1. dissociation of Ru(CO)3⁺ into Ru(CO)2⁺ and CO in the gas phase: ωB97M-V//ωB97X-D3(BJ) (remark: not checked against measurements; unsure, as CCSD(T) disagrees) dissociation energy D_0 1.58 eV
2. gas-phase electron-impact dissociative ionization e + MoBr2(CO) → MoBr(CO)⁺ + Br + 2e: ωB97M-V//ωB97X-D3(BJ) (remark: not checked against measurements) thermochemical threshold Eth(0 K) 10.83 eV
3. [Co(CH2N5)(H2O)5]2+ cation in aqueous media, octahedral, quintet, ligand bound by 1 ring N; ligand, in any protonation state: 5-aminotetrazolate: ωB97M-V/SMD//B3LYP-D4 with 12 explicit outer waters (remark: a ligand is largely a radical, so the oxidation state is only formal) summed IAO partial charge of the outer waters 0.54 e
4. W-substitutional Sn in freestanding ML 2H-WSe2: r2SCAN+rVV10 (remark: such values missed their lab check) transition level ε(-/2-) measured from the VBM 1.73 eV, transition level ε(-/2-) measured down from the CBM -0.03 eV, defect level ε(-1/-2) with respect to the vacuum level -3.62 eV
5. Mo (molybdenum) (Im-3m), F–vacancy complex, F next to 5 Mo, including the vacancy's formation, F taken from F2 gas: r2SCAN+rVV10 on rescaled r2SCAN geometries (remark: not checked against measurements) solution energy E_sol excluding zero-point energy 1.07 eV, dissolution energy with r2SCAN zero-point correction 1.08 eV
6. β-Ga2O3 (C2/m), N on O's site next to N on O's site, charge -1, spin 1/2, on the O site with 3 Ga at a mean 1.87 Å and the O site with 3 Ga at a mean 1.87 Å, about C2h symmetry, nucleus: Ga with 1 N at 1.85 Å and 3 O at 1.85 to 1.88 Å, 1.85 Å from the atom with the most spin, mean of 4 alike: HSE (remark: this charge is never the stable one) ⁶⁹Ga quadrupolar coupling constant CQ -27.5 MHz, quadrupole asymmetry parameter 0.59, atomic spin population (Voronoi partitioning) -0.001 electrons, spin-up minus spin-down s occupation in the atom's PAW sphere -0.004 electrons, atomic p spin population ρp (PAW sphere) -0.004 electrons, d-orbital spin population in the atom's PAW sphere 0.005 electrons
7. Mg+Nb co-substituted rocksalt GaN (cation-site fractions: 33.3% Mg, 16.7% Nb), stress-free, one quasi-random Ga24Mg16Nb8N48 cell: r²SCAN (remark: the same calculation in r2SCAN+rVV10 missed its lab check) energy relative to the wurtzite-type (B4) structure 277.3 meV per formula unit
8. regular Si-N bond near the interface of Si3N4 on Si(001), 0.5 Å into the Si from interface 1, total charge 0, reaction: Si-N + H2 → Si-H + H-N: HSE (remark: one path at one site in one model; not checked against measurements) EIS − E(site⁰) − E(H2, gas) 0.27 eV, energy of the transition state with respect to the neutral site plus free H2 1.72 eV, ΔEFS vs. neutral site + H2(g) 0.10 eV
9. ordered Hf0.5Zr0.5O2 (Pc), Si at the Hf position, polar orthorhombic phase, Hf and Zr in alternate (001) planes, charge +1, spin 1/2, about C1 symmetry, nucleus: Hf with 7 O at 2.08 to 2.22 Å, 3.49 Å from the atom with the most spin: r2SCAN on HSE06 geometries (remark: the isotropic part lacks core polarization) ¹⁷⁷Hf Fermi contact hyperfine interaction -9.97 MHz, axial part (A∥ − A_iso)/2 of the ¹⁷⁷Hf hyperfine tensor 0.22 MHz
10. α-cristobalite SiO2(101) with 4.9 single silanols per nm², reaction O-Hf(C5H5)(NMe2)2* + NH3 → O-Hf(NH2)(NMe2)2* + CpH (co-reactant's ligand exchange; following O-H* + HfCp(NMe2)3 → O-Hf(C5H5)(NMe2)2* + HNMe2; the grafted Hf is bonded to one O of the surface), 1.63 nm² cell: r2SCAN+rVV10 transition-state interatomic distance of the H–C bond made in the reaction 1.32 Å, transition-state interatomic distance of the Hf–N bond made in the reaction 2.15 Å, R(N-H) in the transition-state geometry, bond broken 1.43 Å, TS bond length r(Hf–C), shortest of 5 bonds broken in the reaction 4.05 Å, TS bond length r(Hf–C), longest of 5 bonds broken in the reaction 4.35 Å, lower bound on ν‡ (imaginary mode, absolute value) 876 1/cm
11. amorphous In-Ga-Zn-O (In:Ga:Zn = 10:1:1), O atom (bonded to 2 In and 1 Zn at 1.87 to 2.32 Å), defect-free, quenched sample 1: LAK on r2SCAN geometries (remark: such values missed their lab check; a learned potential made the glass) ¹⁷O C_Q 4.94 MHz
12. adsorbate-free Si(001)-(2x1), band of the twist of SiH2 bonded to C and Ge (mixed with the rock of CH3 bonded to Si; one mode per cell) at the reacting site after the step SiH3CH3(g) → SiH2CH3* + H* (at neighbouring atoms of two dimers in one row (bare Si and bare Ge)), 2.4 nm² cell: r2SCAN+rVV10 (remark: not checked against measurements; this method's intensities are noisy on Si and Ge, and weak ones by twofold or more; the product may have lower forms) surface-normal component of the infrared intensity per cell 0.1 km/mol